DFT results

(110)-oriented alpha-Ca surface, 9.6 Å film; DFT-PBEsol; E_vac − E_F: 2.87 eV; vs experiment: Ca (Fm-3m): work function = 2.9 eV (approximate)
ZnSe (space group P4/nmm), sheet, 4 layers; DFT (LDA); electron affinity: 4.34 eV; vs experiment: ZnSe (cubic, F-43m): electron affinity = 4.09 eV
LiFeP (space group P4/nmm), Co substituting for Fe, 1 in 8; DFT (LDA) (remark: doubtful: it includes the strain energy of another functional's geometry); ΔE_sub: -0.29 eV
trigonal ordered CdS0.5Te0.5 (space group P3m1, No. 156), Al_Cd center (next to 1 S and 3 Te), 12.5% Al; DFT-PBEsol; lattice constant a: 4.351 Å; c-axis lattice parameter: 7.059 Å; doped-site bond distance d_avg, averaged over the 4 nearest neighbours: 2.551 Å; atomic volume change ΔΩ/Ω_0: -0.308 %